Q: What does r2SCAN+rVV10 give for Mg3Se2S (space group No. 164) (temperature: 300)?
A: The c-axis lattice thermal conductivity at 300 K from the Boltzmann transport equation with r2SCAN is 5.13 W/(m K).